DFT results

With PBE, we obtain for SnGeW2O10 in Pm a mean distance from Sn to its 5 nearest neighbours of 2.040 Å and a mean distance from Ge to its 5 nearest neighbours of 1.865 Å.